crystal	symmetry	system	method	remark	vacuum work function [eV]
Ni$_{3}$Te$_{2}$Se$_{4}$(110)	C2/m, no. 12	7.2 Å thin film	HSE	-	5.43
Au$_{7}$Ag$_{5}$(010)	C2/m, no. 12	4.3 Å thin film	HSE	-	4.91
BaRuRhP$_{2}$(100)	I-4m2, no. 119	4.0 Å thin film	HSE	-	4.28
Co$_{8}$Al(001)	I4/mmm, no. 139	7.0 Å thin film	r2SCAN+rVV10	-	4.45
MgYAl(10-10)	P-62m, no. 189	12.6 Å thin film	HSE	-	3.29
SrRh$_{2}$Sn$_{2}$(101)	I4/mmm, no. 139	12.3 Å thin film	r²SCAN	-	4.23
Ca$_{2}$Pd$_{2}$Au$_{3}$(110)	C2/m, no. 12	12.0 Å thin film	LDA	-	3.21
MnFe$_{2}$Ni$_{3}$(101)	P4/mmm, no. 123	4.8 Å thin film	LDA	-	4.47
Nb$_{2}$CN(110)	Cmc2$_{1}$, no. 36	4.1 Å thin film	r²SCAN	-	2.77
Sc$_{2}$ZrCo$_{3}$(110)	P4/mmm, no. 123	8.8 Å thin film	r²SCAN	-	4.08
RbKAuAs(110)	Ama2, no. 40	7.3 Å thin film	GGA-PBEsol	-	2.51
Nb$_{2}$CuCS$_{2}$(11-20)	P3m1, no. 156	8.3 Å thin film	r²SCAN	-	4.57
Ba2Pd6CuP	R-3m	(10-10) surface, 7.8 Å film	HSE	-	3.54
TiNb$_{2}$Ge$_{2}$(100)	P4/mbm, no. 127	13.5 Å thin film	vdW-DF3-opt2	-	4.35
Ti$_{4}$RuAg(110)	P4/mmm, no. 123	8.5 Å thin film	HSEsol	-	4.13
Mo$_{4}$BSi(101)	P4/mcc, no. 124	5.5 Å thin film	GGA-PBEsol	-	4.28
Ta5Mo4Ni	P4/mmm	(110) surface, 6.8 Å film	BEEF-vdW	-	4.91
Ta$_{2}$AuAl(110)	P4mm, no. 99	10.1 Å thin film	WC	-	4.19
Zr$_{5}$CN$_{4}$(010)	Immm, no. 71	4.6 Å thin film	HSE	-	2.23
Sc$_{2}$CoAl$_{4}$Ge$_{2}$(100)	I4/mmm, no. 139	6.0 Å thin film	r²SCAN	-	4.35
Nb$_{3}$V$_{3}$Pt$_{2}$(10-10)	R32, no. 155	8.1 Å thin film	r²SCAN	-	4.10
CaZn$_{2}$GaSi(100)	I-4m2, no. 119	8.0 Å thin film	GGA-PBEsol	-	4.02
Ga$_{2}$GeBi(110)	I-42d, no. 122	8.5 Å thin film	HISS	-	4.03
V2W	P-3m1	(10-10) surface, 3.7 Å film	HSEsol	-	4.34
Pd$_{6}$CuAs(100)	I4/mmm, no. 139	8.1 Å thin film	HSE	-	4.90
Sc3Cu4Si2	P-62m	(10-10) surface, 21.9 Å film	HSE	-	3.48
Co$_{8}$N(111)	Fm-3m, no. 225	4.1 Å thin film	r²SCAN	doubtful	5.12
RuRh$_{4}$(10-11)	R-3m, no. 166	4.6 Å thin film	OFR2	-	5.00
EuHg$_{3}$	-	(0001) thin film, thickness ~8 Å, Cd replacing the outermost Eu atoms	HSE	doubtful: this k-mesh is coarse for a metal	3.74
Ca3Bi2Sb	P63/mcm	(10-10) surface, 14.3 Å film	vdW-DF-cx	doubtful	3.55
Zr$_{2}$Sn(100)	P4/nmm, no. 129	6.1 Å thin film	HSE	-	3.48
MgTaRuIr	F-43m	(110) surface, 6.6 Å film	LDA	-	4.25